DFT results

| compound | symmetry | case | method | result |
|---|---|---|---|---|
| Zr2Pd2Cu2GaAl | P-4m2 | neutral Pd-on-Al antisite, 32-atom cell | HSE06 | density of states within about 0.4 eV of the Fermi level 0.374 states/eV per atom |
| rhombohedral ordered PbS0.5Se0.25Te0.25(10-10) slab | R-3m | 5.0 Å film | HSE12 | electron affinity 3.66 eV |
| monoclinic CaPdAs2 | P2_1/m | Ga_{As} defect (4-fold site), 1 in 16 | optB88-vdW | density of states within about 0.4 eV of the Fermi level 0.355 states/eV per atom |
| orthorhombic LaIr2GeP | Cmme | Si_{Ge} defect, 1 in 6 | HSE06 | density of states within about 0.4 eV of the Fermi level 0.354 states/eV per atom |
| tetragonal NbRh2Al3 | P4/mmm | - | PBEsol | lowest optical phonon at the zone centre (negative if imaginary) 115.3 cm⁻¹ |
| Ta5Mo | P-3m1 | - | HSE06 | density of states within about 0.2 eV of the Fermi level 0.899 states/eV per atom |
| trigonal ordered In1.5Ga1.5N2As | P3m1 | Si_{Ga} defect (site 2 of 3), 1 in 9 | PBEsol | density of states within about 0.4 eV of the Fermi level 0.162 states/eV per atom |
| orthorhombic WAl3 | Pmm2 | Mn_{W} defect, 1 in 8 | r2SCAN | density of states within about 0.4 eV of the Fermi level 0.317 states/eV per atom; spin polarisation near the Fermi level -11.42 %; net spin moment of the cell 2.751 μB; largest spin moment on one atom 3.175 μB |